{"compound": "α-cristobalite SiO2(101) with 4.9 single silanols per nm²", "system": "band of the skeletal bend at N bonded to two C and Hf (mixed with the torsion of CH3 bonded to N; Hf-N stretch of N bonded to two C and Hf; one mode per cell) at the reacting site after the step O-Hf(C5H5)(NMe2)2* → O-HfH(C5H5)(NMe2)* + MeN=CH2 (earlier: HfCp(NMe2)3 binds at O-H and loses NMe2 as HNMe2), 1.6 nm² cell", "method": "GGA-PBEsol", "remark": "such values missed their lab check in r2SCAN+rVV10; the product may have lower forms", "harmonic normal-mode frequency [cm⁻¹]": 320}
{"compound": "H-capped (001) face of silicon with 2×1 periodicity", "system": "band of the Si-H stretch of SiH bonded to three Si (2 modes per cell) at the reacting site before the step BH3(g) + H* → BH2* + H2(g) (at a surface Si atom), simulation cell of 2.4 nm²", "method": "rev-vdW-DF2", "intensity-weighted centroid of the harmonic frequencies [cm⁻¹]": 2081}
{"compound": "(0001) surface of β-Si3N4 bearing 6.0 NH2 and 6.0 NH per square nanometer", "system": "band of the antisymmetric C-H stretch of CH3 bonded to N (the highest in wavenumber of 3 such; one mode per cell) at the reacting site after the step N-H* + HfCp(NMe2)3 → N-Hf(C5H5)(NMe2)2* + HNMe2, simulation cell of 1.5 nm²", "method": "GGA-PBEsol", "remark": "such values missed their lab check in r2SCAN+rVV10; the product may have lower forms", "harmonic normal-mode frequency [cm⁻¹]": 3027}
{"compound": "hydroxylated α-Al2O3(0001), with 15.3 bridging OH per nm²", "system": "band of the bend of OH bonded to two Al and Hf (the higher in wavenumber of 2 such; 2 modes per cell) at the reacting site before the step O-HfCl3* + H2O → O-HfCl2(OH)* + HCl (earlier: HfCl4 binds at O-H and loses Cl as HCl), 1.4 nm² cell", "method": "GGA-PBEsol", "remark": "such values missed their lab check in r2SCAN+rVV10", "intensity-weighted centroid of the harmonic frequencies [cm⁻¹]": 1081}
{"compound": "hydroxylated (-111) surface of monoclinic HfO2 with 2.3 terminal OH/nm² and 2.3 bridging OH/nm²", "system": "band of the bend of OH bonded to two Hf (the highest in wavenumber of 5 such; one mode per cell) at the reacting site before the step O-H* + O-HfCl3* → (O)2HfCl2* + HCl (earlier: HfCl4 binds at O-H and loses Cl as HCl), simulation cell of 1.3 nm²", "method": "GGA-PBEsol", "remark": "such values missed their lab check in r2SCAN+rVV10", "harmonic normal-mode frequency [cm⁻¹]": 1151}